Computed values

formula  system  theory  remark  reactant adsorption energy (negative if bound) [eV]  reaction energy ΔE, separated reactants → separated products [eV]  reaction energy at the most stable site found, from separated reactants to separated products [eV]  energy change from separated reactants to products still adsorbed on the surface [eV]  E_des (product) [eV]
low-cristobalite SiO2(101) with 4.9 single silanol groups per square nanometre  reaction O-H* + V(NMe2)4 → O-V(NMe2)3* + HNMe2 (first ligand exchange), 1.63 nm² simulation cell  RPBE//r2SCAN+rVV10  not checked against measurements  0.12  -0.55  -0.46  0.50  -1.05